At the DFT-LDA level, KIn2CP (P4mm) (-0.75% biaxial strain in the (110) plane) (remark: doubtful: it relaxed to a cell whose proportions differ from the given one's by over 8%) shows a N(E) within ~0.2 eV of EF of 0.246 states/eV per atom, a strain-induced change in total energy of 0.713 meV atom⁻¹ and an avg. in-plane stress (+ = tension) of -0.653 GPa.
At the LAK level, Nb2CP (No. 194) shows a N(E) within ~0.2 eV of EF of 0.328 states/eV per atom.